{"compound": "Sc4Ta3NbO16", "space_group": "C2", "method": "MACE-MPA-0 (machine-learned potential)", "enthalpy of formation [eV atom⁻¹]": -3.3}
{"compound": "hexagonal Au3YSi2", "space_group": "P6/mmm", "method": "DFT (PBEsol)", "enthalpy of formation [eV atom⁻¹]": -0.3}
{"compound": "Ti4MoRh3", "space_group": "P4/mmm", "method": "WC", "remark": "doubtful: it includes the strain energy of another functional's geometry", "enthalpy of formation [eV atom⁻¹]": -0.7}
{"compound": "hexagonal MoHfS2Te2", "space_group": "P-6m2", "method": "RPA@r2SCAN", "remark": "doubtful: it includes the strain energy of another functional's geometry", "enthalpy of formation [eV atom⁻¹]": -1.0}
{"compound": "rhombohedral Mn3MoTe8", "space_group": "R-3m", "method": "rev-vdW-DF2", "enthalpy of formation [eV atom⁻¹]": -0.1}
{"compound": "orthorhombic RuCo2Ti3Si3", "space_group": "Amm2", "method": "HSE06 hybrid DFT", "remark": "doubtful: it includes the strain energy of another functional's geometry", "enthalpy of formation [eV atom⁻¹]": -0.7}
{"compound": "MnIrNiAl", "space_group": "Pmmm", "method": "PET-OMat-S (machine-learned potential)", "enthalpy of formation [eV atom⁻¹]": -0.5}
{"compound": "orthorhombic Hf2CaBaO6", "space_group": "Amm2", "method": "r2SCAN meta-GGA", "enthalpy of formation [eV atom⁻¹]": -3.7}
{"compound": "cubic GaYBr6", "space_group": "Fm-3m", "method": "SevenNet-l3i5 (machine-learned potential)", "enthalpy of formation [eV atom⁻¹]": -1.3}
{"compound": "monoclinic SbInO3", "space_group": "Cm", "method": "r2SCAN meta-GGA", "enthalpy of formation [eV atom⁻¹]": -1.6}
{"compound": "rhombohedral GaCuSi2O6", "space_group": "R3", "method": "r2SCAN meta-GGA", "enthalpy of formation [eV atom⁻¹]": -2.2}
{"compound": "orthorhombic Cu2PbO3", "space_group": "Pmmn", "method": "DFT-LDA", "remark": "doubtful: it includes the strain energy of another functional's geometry", "enthalpy of formation [eV atom⁻¹]": -0.9}